{"compound": "MnFeO3", "space_group": "P-1", "method": "r²SCAN with spin-orbit coupling in second variation", "remark": "hardly tested for such a crystal", "orbital moment m_L of the most magnetic atom calculated with r²SCAN [Bohr magnetons]": 0.018}
{"compound": "ThMn4Al8", "space_group": "No. 139", "method": "r²SCAN with spin-orbit coupling in second variation", "orbital moment m_L of the most magnetic atom calculated with r²SCAN [Bohr magnetons]": 0.008}
{"compound": "TaFe4Si", "space_group": "No. 36", "method": "r²SCAN with spin-orbit coupling in second variation", "orbital moment m_L of the most magnetic atom calculated with r²SCAN [Bohr magnetons]": 0.076}
{"compound": "Th3Fe14Be", "space_group": "P-62m", "method": "r²SCAN with spin-orbit coupling in second variation", "orbital moment m_L of the most magnetic atom calculated with r²SCAN [Bohr magnetons]": 0.050}
{"compound": "Y4Co19Ir", "space_group": "No. 71", "method": "r²SCAN with spin-orbit coupling in second variation", "orbital moment m_L of the most magnetic atom calculated with r²SCAN [Bohr magnetons]": 0.096}
{"compound": "TaFe3", "space_group": "No. 122", "method": "r²SCAN with spin-orbit coupling in second variation", "orbital moment m_L of the most magnetic atom calculated with r²SCAN [Bohr magnetons]": 0.057}
{"compound": "Co3B", "space_group": "Pnma", "method": "r²SCAN with spin-orbit coupling in second variation", "orbital moment m_L of the most magnetic atom calculated with r²SCAN [Bohr magnetons]": 0.049}
{"compound": "MnCo2Al4", "space_group": "R-3m", "method": "r²SCAN with spin-orbit coupling in second variation", "orbital moment m_L of the most magnetic atom calculated with r²SCAN [Bohr magnetons]": 0.012}
{"compound": "Ta4Mn5CoAl2", "space_group": "No. 12", "method": "r²SCAN with spin-orbit coupling in second variation", "orbital moment m_L of the most magnetic atom calculated with r²SCAN [Bohr magnetons]": -0.011}
{"compound": "HfFe4P2", "space_group": "P42/mnm", "method": "r²SCAN with spin-orbit coupling in second variation", "orbital moment m_L of the most magnetic atom calculated with r²SCAN [Bohr magnetons]": 0.064}
{"compound": "Mn6AlGe", "space_group": "P4/mmm", "method": "r²SCAN with spin-orbit coupling in second variation", "orbital moment m_L of the most magnetic atom calculated with r²SCAN [Bohr magnetons]": 0.010}
{"compound": "Fe7RuO12", "space_group": "No. 1", "method": "r²SCAN with spin-orbit coupling in second variation", "remark": "hardly tested for such a crystal", "orbital moment m_L of the most magnetic atom calculated with r²SCAN [Bohr magnetons]": 0.018}
{"compound": "NbFe2B4", "space_group": "Immm", "method": "r²SCAN with spin-orbit coupling in second variation", "orbital moment m_L of the most magnetic atom calculated with r²SCAN [Bohr magnetons]": 0.047}
{"compound": "Mn2BiSb", "space_group": "No. 59", "method": "r²SCAN with spin-orbit coupling in second variation", "orbital moment m_L of the most magnetic atom calculated with r²SCAN [Bohr magnetons]": 0.041}
{"compound": "Fe2CoSi", "space_group": "P4/nmm", "method": "r²SCAN with spin-orbit coupling in second variation", "orbital moment m_L of the most magnetic atom calculated with r²SCAN [Bohr magnetons]": 0.035}
{"compound": "L10-ordered FeAu", "method": "r²SCAN with spin-orbit coupling in second variation", "orbital moment m_L of the most magnetic atom calculated with r²SCAN [Bohr magnetons]": 0.028}